Formula	Space group	System	Functional	Remark	Result
amorphous InGaZnO4 cooled from the melt at 3 K/ps	-	Ga atom (bonded to 5 O; 3.51 Å from the defect) at interstitial H (charge -1; as a hydroxyl; nearest metals Ga at 2.4 Å, In at 2.5 Å, In at 2.8 Å, In at 3.2 Å and Zn at 3.3 Å)	HSE06 on r2SCAN geometries	such values missed their lab check; a learned potential made the glass; it may ionize in a larger cell; metals trap two of the electrons, and in HSE06 such forms are almost never as stable as charge +1; includes a lasting rearrangement of the glass	⁷¹Ga C_Q -9.3 MHz
alpha-quartz SiO2	P3221	vacancy of O next to a vacancy of Si, net spin 0 μB at charge +2 and 1 μB at charge +1, in a metastable form at charge +2	r²SCAN	a lower electronic state was found; it has rearranged away from the named sites; one charge is never the lowest (negative U); an unsure charge correction; less sure for a partly filled level; one charge would lose its carrier to a band; from an extrapolated curve; such values missed their lab check	relaxation energy in charge state +2, from the equilibrium geometry of charge state +1 3.25 eV